First-principles data

aqueous-phase reaction of H3PO4 with the cyclic silicon nitride cluster SiF2NH(SiH2NH) that breaks the Si–N bond of SiF2-NH, 3 additional explicit water molecules, 1 M etchant, associative mechanism; LC-ωPBE-D3(BJ)/SMD//B3LYP-D4 (remark: this method missed its lab check; the change with temperature is unreliable; ωB97M-V's Si-N barriers are far below those from measured etch rates); base-10 logarithm of the per-bond Eyring rate in s⁻¹ at 80 °C and an etchant concentration of 1 mol L⁻¹: 6.7; base-10 logarithm of the per-bond Eyring rate in s⁻¹ at 160 °C and an etchant concentration of 1 mol L⁻¹: 6.2